When LiCd2InTe4 (I-42m) is calculated with optB88-vdW, the average volume per atom is 35.1 A^3/atom. When cubic Cs<sub>2</sub>AuBr (No. 225) is calculated with vdW-DF3-opt2, the softest optical mode frequency at q = 0 (negative if unstable) is 51.16 1/cm.